| Formula | Space group | Theory | Result |
|---|---|---|---|
| CaCl$_{2}$·2H$_{2}$O | Pbcn, #60 | r2SCAN+rVV10 | Ca-site V$_{zz}$ -3.48 ×10²¹ V/m²; calcium electric field gradient (EFG) asymmetry parameter 0.35; abs(C$_{Q}$) for Ca 3.43 MHz; highest-frequency Ca NQR line 0.726 MHz; O-site V$_{zz}$ -14.7 ×10²¹ V/m²; oxygen electric field gradient (EFG) asymmetry parameter 0.75 |
| CaAu11Ge | C2/m | r²SCAN | Ca-site V$_{zz}$ -0.32 ×10²¹ V/m²; calcium electric field gradient (EFG) asymmetry parameter 0.27; abs(C$_{Q}$) for Ca 0.313 MHz; highest-frequency Ca NQR line 0.067 MHz; Ge-site V$_{zz}$ -10.3 ×10²¹ V/m²; germanium electric field gradient (EFG) asymmetry parameter 0.19 |
| Cs2TlLaO4 | I-4 | r2SCAN+rVV10 | Tl-site V$_{zz}$ 22.3 ×10²¹ V/m²; thallium electric field gradient (EFG) asymmetry parameter 0.00; La-site V$_{zz}$ 12.0 ×10²¹ V/m²; lanthanum electric field gradient (EFG) asymmetry parameter 0.00; abs(C$_{Q}$) for La 59.7 MHz; highest-frequency La NQR line 12.8 MHz |
| TaNi$_{3}$Zn$_{2}$ | P4/mmm, #123 | r²SCAN | Ta-site V$_{zz}$ -4.36 ×10²¹ V/m²; tantalum electric field gradient (EFG) asymmetry parameter 0.00; abs(C$_{Q}$) for Ta 334 MHz; highest-frequency Ta NQR line 71.7 MHz; Zn-site V$_{zz}$ -0.09 ×10²¹ V/m²; zinc electric field gradient (EFG) asymmetry parameter 0.00 |
| MgRh$_{4}$Zn$_{2}$Sn | P4/mmm, #123 | r²SCAN | Sn-site V$_{zz}$ 1.39 ×10²¹ V/m²; tin electric field gradient (EFG) asymmetry parameter 0.00 |
| Fe$_{3}$(O$_{2}$)$_{4}$(PO$_{4}$)$_{2}$ | P-1, #2 | r2SCAN+U+rVV10 | P-site V$_{zz}$ -3.01 ×10²¹ V/m²; phosphorus electric field gradient (EFG) asymmetry parameter 0.81 |
| NaTlGeF$_{6}$ | P312, #149 | r²SCAN | Na-site V$_{zz}$ 0.91 ×10²¹ V/m²; sodium electric field gradient (EFG) asymmetry parameter 0.00; abs(C$_{Q}$) for Na 2.30 MHz; highest-frequency Na NQR line 1.15 MHz; Tl-site V$_{zz}$ -4.30 ×10²¹ V/m²; thallium electric field gradient (EFG) asymmetry parameter 0.00 |
| Cs$_{4}$BaPu$_{3}$O$_{12}$ | R-3, #148 | r2SCAN+U | Ba-site V$_{zz}$ -0.94 ×10²¹ V/m²; barium electric field gradient (EFG) asymmetry parameter 0.08; abs(C$_{Q}$) for Ba 5.36 MHz; highest-frequency Ba NQR line 2.68 MHz |
| MgGa | Pmma | r²SCAN | Mg-site V$_{zz}$ 0.28 ×10²¹ V/m²; magnesium electric field gradient (EFG) asymmetry parameter 0.80; abs(C$_{Q}$) for Mg 1.34 MHz; highest-frequency Mg NQR line 0.367 MHz; Ga-site V$_{zz}$ -1.84 ×10²¹ V/m²; gallium electric field gradient (EFG) asymmetry parameter 0.22 |
| La2ScRh3Sb4 | P-4m2 | r²SCAN | La-site V$_{zz}$ 2.84 ×10²¹ V/m²; lanthanum electric field gradient (EFG) asymmetry parameter 0.29; abs(C$_{Q}$) for La 14.1 MHz; highest-frequency La NQR line 3.01 MHz; Sc-site V$_{zz}$ 0.51 ×10²¹ V/m²; scandium electric field gradient (EFG) asymmetry parameter 0.00 |
| Cs$_{2}$PbNb$_{6}$Cl$_{18}$ | R-3, #148 | r2SCAN+rVV10 | Cs-site V$_{zz}$ 3.13 ×10²¹ V/m²; cesium electric field gradient (EFG) asymmetry parameter 0.00; abs(C$_{Q}$) for Cs 0.260 MHz; highest-frequency Cs NQR line 0.056 MHz; Pb-site V$_{zz}$ -1.40 ×10²¹ V/m²; lead electric field gradient (EFG) asymmetry parameter 0.00 |
| SrLa2Sn2 | P4/mbm | r²SCAN | Sr-site V$_{zz}$ 2.21 ×10²¹ V/m²; strontium electric field gradient (EFG) asymmetry parameter 0.00; abs(C$_{Q}$) for Sr 16.3 MHz; highest-frequency Sr NQR line 2.72 MHz; La-site V$_{zz}$ 7.55 ×10²¹ V/m²; lanthanum electric field gradient (EFG) asymmetry parameter 0.35 |